Simulation summary

RbCd2Hg2As3 (space group P-4m2, #115) by LAK (remark: doubtful: it includes the strain energy of another functional's geometry) => ΔHf -0.03 eV/atom